DFT results

r²SCAN predicts that substitutional Ta on the Ni site at the Σ3 (112)[1-10] symmetric tilt grain boundary of CsCl-type NiAl (areal solute density 1/0.80 nm⁻²) (remark: not checked against measurements) has a segregation energy from a substitutional site in bulk NiAl (negative if bound) (most stable site) of -0.85 eV.
r²SCAN gives substitutional W on Al sites at the NiAl(110)/O-terminated α-quartz SiO2(0001) coincidence interface (solute in place of Al, 3.5 Å away from the interface plane, areal density one solute per 1.74 nm², 15:8 cell matching, rotation angle 30°, SiO2 in-plane strains of 2.9% and 0.8%) (remark: not checked against measurements; an idealized interface, with no sites tried inside the SiO2; the partner has distorted) a segregation energy from a substitutional site in bulk NiAl (negative if bound) of -0.71 eV.
r²SCAN predicts that Si substituting for Ni at the coincidence interface of NiAl(110) with N-terminated wurtzite AlN(000-1) (one solute atom per 0.93 nm², matched at 8:11 surface cells, rotated by 12.4°, AlN strained by 3.7% and -2.7%) (remark: not checked against measurements; an idealized interface, with no sites tried inside the AlN) has a segregation energy from a substitutional site in bulk NiAl (negative if bound) (most stable site) of -2.55 eV.